Calculated properties

Q: What does AM05 give for a neutral vacant indium site (Va_In) in ScInO3 in R-3 (40-site supercell)?
A: The total spin moment per cell is 2.998 μ_B and the largest atomic spin magnetic moment is 0.486 μ_B.